MnCo7 (space group Fm-3m) (+1% biaxial strain in the (110) plane) was studied in MEAM (force field), where its energy difference ΔE with respect to the unstrained lattice equals 2.257 meV atom⁻¹ and its mean in-plane normal stress in the tension-positive convention equals 3.228 GPa.
Within PBEsol, Ni<sub>3</sub>Ag<sub>6</sub>Sn<sub>2</sub>Bi intermetallic (space group P3m1, trigonal) is found to have a calculated energy band gap of 0.00 eV.
SrMgZnSi<sub>2</sub> (strontium magnesium zinc silicide) (space group P4<sub>2</sub>/mmc, tetragonal) was studied in r2SCAN, where its average volume per atom equals 20.7 Å³/atom.
Within PBEsol+DMFT, Ga<sub>4</sub>NbSe<sub>8</sub> (gallium niobium selenide) (space group C2/m, monoclinic) is found to have a maximum long-time d-shell magnetic moment in the paramagnetic phase of 0.421 μ_B, a maximum instantaneous local moment of a d shell of 1.720 μ_B and a ratio of the quasiparticle effective mass to the band mass of 1.276.
Within PBEsol, Ag<sub>4</sub>AuIn<sub>3</sub> intermetallic (space group P2/m, monoclinic) (cell parameters taken from Ag<sub>4</sub>CuIn<sub>3</sub>) is found to have an average DOS within approximately ±0.2 eV of the Fermi level of 0.249 states/eV per atom.
Within mBJ, Pb2Cu2ZnO2S2 (space group I4/mmm) is found to have a calculated direct band gap of 1.178 eV.
MgNiAgIn intermetallic (space group P-42m, tetragonal) was studied in r2SCAN, where its mass density equals 7.691 g/cm³, its mean NN distance equals 2.739 angstrom, its length of lattice vector a equals 6.332 angstrom, its c lattice constant equals 6.583 angstrom and its average distance from the Ni site to its 12 nearest neighbors equals 2.889 angstrom.
Within PBEsol, Mg<sub>4</sub>Pd<sub>2</sub>GaAl intermetallic (space group P-6m2, hexagonal) (remark: doubtful: the k-mesh, or the interpolation on it, may be too coarse) is found to have an average DOS within approximately ±0.4 eV of the Fermi level of 0.291 states/eV per atom.